DFT results

Compound & Method & Remark & Adsorption energy at the base of the step, with respect to an isolated atom (negative means binding) [eV] \\
\hline
single In atom adsorbed at the B step edge (triangular microfacet) of Rh(111) & RPBE & the same calculation in r2SCAN+rVV10 missed its lab check on metal adatoms & -3.430 \\
single Ta atom adsorbed at a close-packed step of Al(100) & r2SCAN+rVV10 & this method missed its lab check on metal adatoms; the adatom is metastable, as it's lower once it enters or rearranges the surface & -5.695 \\
Pd monomer at a B step, the kind with triangular microfacets, on Pd(111) & DFT (PBEsol) & the same calculation in r2SCAN+rVV10 missed its lab check on metal adatoms; the program warned about an electronic state & -4.036 \\
single Zr atom adsorbed at a close-packed step of Ag(100) & DFT (PBEsol) & the same calculation in r2SCAN+rVV10 missed its lab check on metal adatoms; the adatom is metastable, as it's lower once it enters or rearranges the surface; functionals disagree on its spin & -4.842 \\